| compound | symmetry | system | method | remark | result |
|---|---|---|---|---|---|
| IrSn | P-3m1, #164 | Ru_Ir, 1 in every 18 substituted | GAM | doubtful: it includes the strain energy of another functional's geometry | ΔE_sub 0.7 eV |
| tetragonal yttrium disilicide | - | Hf_Y, 1 in every 10 substituted | AM05 | - | electronic DOS in a window of about ±0.4 eV centered on the Fermi energy 0.435 states/eV per atom |